DFT results

1. amorphous InGaZnO4, O atom (neighbours Ga at 1.80 Å (which has 4 O), Zn at 1.87 Å (4 O), In at 2.20 Å (6 O); 3.53 Å from the defect) at an O vacancy (charge 0; the missing O was bonded to 1 Ga and 2 Zn; nearest metals Zn at 1.8 Å, Zn at 2.4 Å, Ga at 3.5 Å, Zn at 3.6 Å and Zn at 3.6 Å): LAK on r2SCAN geometries (remark: such values missed their lab check; a learned potential made the glass; it may ionize in a larger cell; includes a lasting rearrangement of the glass) ¹⁷O C_Q 3.96 MHz, electric field gradient asymmetry parameter 0.79